1. Ru thermal ALD on Ru(0001) with Ru(Me-amd)2(CO)2 as the precursor and Al(CH3)3 as the co-reactant, doses: 10 Pa for 2 s then 100 Pa for 10 s, with 5 s purges, Me-amd: N,N'-dimethylacetamidinate: a mean-field microkinetic model on rev-vdW-DF2 (worse than guessing on published processes) (remark: this model missed its lab check; the model has no sink for the precursor's carbon, so any that stays limits growth; no growth of Ru, with solid C favoured; that may be false, as this functional puts deposition too far uphill; not yet steady) net Ru deposition per ALD cycle at 100 °C 0.00 atoms/nm²